First-principles data

At the DD-PBE0 level, Cs1 K1 Li2 S4 Sn2 in Cm shows a calculated band gap of 2.44 eV.
At the r2SCAN meta-GGA level, Al2 As3 Ga1 in Imm2 (external pressure of 4 GPa) shows a volume per atom of 21.8 Å³/atom.
At the r2SCAN meta-GGA level, In5AlP6 in P-4m2 shows a harmonic average of the effective mass of holes over crystal directions of 0.215 m0.
At the SG4 level, Ba3 Lu2 O7 in I4/mmm (external pressure of 6 GPa) shows a volume per atom of 15.6 Å³/atom.
At the HISS level, Au2 Ge1 Mg1 O4 in I-4 (remark: doubtful) shows a calculated direct gap Eg,dir of 1.281 eV.
At the r2SCAN meta-GGA level, Zr6GaAl in P-6m2 shows a phonon-limited basal-plane resistivity at 300 K of 97.11 μΩ-cm, a phonon contribution to the c-axis resistivity at 300 K of 36.62 μΩ-cm, an electron-phonon coupling parameter of 0.621 and an electronic mean free path ℓ at 300 K of 6.491 nm.
According to GFN1-xTB (tight binding), C4 Si3 W1 in Amm2 (ε_biax = -3% in the (001) plane) has a volume per atom of 11.6 Å³/atom.
At the HISS level, Hf2ZrLiN in P4/mmm shows a calculated band gap of 0.00 eV.
At the DFT (PBEsol) level, In1 Nb1 Ti1 Zn1 in P4mm (at the lattice parameters of HfTiZnIn) (remark: doubtful) shows a c-axis Drude plasma frequency of 1.954 eV.
According to HSEsol, Ca1 Sn2 Y1 in P4/mmm (remark: doubtful: the k-mesh, or the interpolation on it, may be too coarse) has a DOS within ~0.2 eV of EF of 0.505 states/eV per atom and an average band velocity magnitude at EF of 7.203 10⁵ m/s.
At the CAM-B3LYP level, Ba2 Bi1 In1 S5 in Cmc21 shows a calculated direct gap Eg,dir of 5.811 eV.
According to r2SCAN meta-GGA, TaTi2Fe3Co3Si3 in Imm2 has a volume per atom of 11.8 Å³/atom.
According to DFT (PBEsol), Au1 Ni1 in P4/nmm (external pressure of 6 GPa) has a net spin moment of 0.22 μB per atom.
According to r²SCAN+rVV10, Pt1 S3 Se3 Sn2 in P3m1 (uniaxial [0001] strain of +2.4%, laterally clamped) has a strain energy of 1.012 meV atom⁻¹ and a uniaxial stress (tension positive) of 0.555 GPa.
At the Stillinger-Weber (force field) level, Hg2 Se4 Te1 Zn3 in R3m (+1% equibiaxial strain in (0001), other strain components zero) shows a strain energy of 2.405 meV atom⁻¹ and an average of the two in-plane principal stresses (tension taken as positive) of 1.455 GPa.
At the r²SCAN-L level, Zn2CdGe3As6 in C2 shows a DOS within ~0.4 eV of EF of 0.117 states/eV per atom.